First-principles data

Task: estimate the DFT (r2SCAN) result for Sc₄Zr₃Ta₄C₈ in C2/m.
Answer: atomic volume 15.1 A^3/atom

Q: What does r2SCAN+rVV10 give for CsLi₂Zn₁₀Al₃ in P6̄2m?
A: The atomic volume is 18.1 A^3/atom.